Calculated properties

LDA predicts that monoclinic Cd₆Se₅Te in Cm, no. 8 (biaxially strained by +0.8% in the (100) plane) (remark: doubtful: the gap is so narrow that the bands may be inverted) has an electron band mass of 0.04 m0.
Experiment gives unstrained CdO (Fm-3m) an optical gap of 2.2 eV. PBEsol0 predicts that zinc-blende CdO (biaxially strained by -0.75% in the (001) plane) has a calculated bandgap of 1.57 eV.
PBE+D3 gives orthorhombic TlGaAlP₃ in Imm2, no. 44 (remark: doubtful: it includes the strain energy of another functional's geometry) a formation energy per atom of -0.28 eV per atom.
When Na2TiO3 (phase not stated) is measured, the density is 3.19 g/cm³. PBEsol gives orthorhombic Na₂TiO₃ in Immm, no. 71 an a of 2.990 Å, a length of lattice vector b of 4.193 Å, a unit-cell parameter c of 10.12 Å, a crystal density of 3.712 g/cc and a mean NN distance of 2.058 Å.
MACE-MPA-0 (machine-learned potential) predicts that cubic KTe₂O₆ in Fd-3m, no. 227 (remark: without LO-TO splitting) has a highest Γ-point phonon frequency of 509 cm^-1.
r2SCAN gives Pd3PtNiSi5 in P4mm (on the lattice of Co3PtNiSi5) a D(E) averaged from about 0.2 eV below to about 0.2 eV above E_F of 0.256 states/eV per atom.
PBE predicts that a 2D form of AlGaCuS₄ (remark: doubtful) has a work function Φ of 6.59 eV.
r2SCAN gives C15 ScAl₂ in Fd-3m, no. 227 (at 9 GPa) a cell volume per atom of 16.6 Å³ per atom.